With PET-OMat-S (machine-learned potential), we obtain for Cu$_6$SnGe (P4/mmm, #123) a formation enthalpy of 0.03 eV per atom.

With DFT-PBEsol, we obtain for La$_6$As$_3$PSe$_2$ (C2/m, #12) a formation enthalpy of -1.75 eV per atom.

Calculations on Sr$_2$PdLi (P4/mmm, #123) with OFR2 yield a formation enthalpy of -0.24 eV per atom.

Calculations on Cd$_2$Al$_2$Te$_5$ (P$\bar{3}$m1, #164) with DFT-r2SCAN (remark: doubtful: it includes the strain energy of another functional's geometry) yield a formation enthalpy of -0.47 eV per atom.

Calculations on Ti3Cu2Al (P4/mmm) with TM (remark: doubtful: it includes the strain energy of another functional's geometry) yield a formation enthalpy of -0.16 eV per atom.

With r2SCAN+rVV10, we obtain for Pb$_3$CdS$_4$ (Amm2, #38) a formation enthalpy of -0.66 eV per atom.

Calculations on Rb$_2$PdNiH$_6$ (P$\bar{3}$m1, #164) with TPSS (remark: doubtful: it includes the strain energy of another functional's geometry) yield a formation enthalpy of -0.13 eV per atom.

Calculations on InGa$_3$PAs$_3$ (P3m1, #156) with DFT-HSE06 (remark: doubtful: it includes the strain energy of another functional's geometry) yield a formation enthalpy of -0.40 eV per atom.

With DFT-PBEsol, we obtain for Hf$_2$TiCrN$_4$ (Imma, #74) (Imma configuration, 46% heteroatomic pairs) a formation enthalpy of -1.56 eV per atom.

With DFT-PBEsol, we obtain for CuZnHgBTe$_4$ (I$\bar{4}$, #82) a formation enthalpy of -0.02 eV per atom.

Calculations on W$_3$Se$_2$Te$_4$ (P$\bar{6}$m2, #187) with DFT-HSE06 (remark: doubtful: it includes the strain energy of another functional's geometry) yield a formation enthalpy of -0.26 eV per atom.

With DFT-HSE06, we obtain for V$_4$TaC$_5$ (I4/m, #87) (remark: doubtful: it includes the strain energy of another functional's geometry) a formation enthalpy of -0.55 eV per atom.

With DFT-PBEsol, we obtain for YSc2Al3N6 (Cm) a formation enthalpy of -1.50 eV per atom.

Calculations on Y$_2$IrCo$_3$ (R$\bar{3}$m, #166) with DFT-HSE06 yield a formation enthalpy of -0.48 eV per atom.

Calculations on Li$_2$Ba$_7$Sn$_2$P$_{12}$O$_{40}$ (P$\bar{1}$, #2) with DFT (LDA) (remark: doubtful: it includes the strain energy of another functional's geometry) yield a formation enthalpy of -2.84 eV per atom.

Calculations on CdGe$_2$Br$_6$ (C2/m, #12) with DFT (LDA) yield a formation enthalpy of -0.95 eV per atom.

With DFT-r2SCAN, we obtain for MgV$_3$N (Pm$\bar{3}$m, #221) a formation enthalpy of -0.41 eV per atom.

Calculations on Cd$_3$Be$_5$Se$_4$Te$_4$ (R3m, #160) with DFT-r2SCAN yield a formation enthalpy of -0.53 eV per atom.

With MS0, we obtain for BiCl$_5$ (P6$_3$/mmc, #194) (remark: doubtful: it includes the strain energy of another functional's geometry) a formation enthalpy of -0.47 eV per atom.

Calculations on Lu$_2$InGaC$_2$O$_2$ (P3m1, #156) with SevenNet-0+D3(BJ) (machine-learned potential) yield a formation enthalpy of -1.33 eV per atom.

In the lab, ZrO2 (monoclinic, P21/c) shows a formation enthalpy of -1100.6 kJ/mol (298 K). With MACE-MPA-0 (machine-learned potential), we obtain for ZrO$_2$ (zirconium oxide) (P3$_1$21, #152) a formation enthalpy of -3.20 eV per atom.

Calculations on beta-BaHfP$_2$O$_8$ with DFT-HSE06 (remark: doubtful: it includes the strain energy of another functional's geometry) yield a formation enthalpy of -3.08 eV per atom.

With DFT-PBEsol, we obtain for Al$_7$N$_2$P$_5$ (I$\bar{4}$m2, #119) a formation enthalpy of -0.64 eV per atom.

With BEEF-vdW, we obtain for CoCu$_2$ (P2$_1$/m, #11) (remark: not the ground state; doubtful: it includes the strain energy of another functional's geometry) a formation enthalpy of 0.26 eV per atom.